Crystal & System & Theory & Remark & O 1s binding energy shift without final-state effects, relative to the O average in the defect-free film [eV] & Defect-induced initial-state shift in the O 1s binding energy of the same atom [eV] \\
\hline
amorphous InGaZnO4 (cooled at 3 K/ps) & O atom (bonded to 2 In and 2 Zn; 2.73 Å from the defect) at interstitial H (charge -1; as H on metal; nearest metals Zn at 1.6 Å, Zn at 1.8 Å, Ga at 3.0 Å, Zn at 3.4 Å and Zn at 3.4 Å) & r²SCAN & not checked against measurements; a learned potential made the glass; usually not the lowest form at this charge; includes a lasting rearrangement of the glass; without the cell's charged background, about 0.2 eV higher per unit of positive charge; with the core hole its sign may differ & -0.65 & -0.18 \\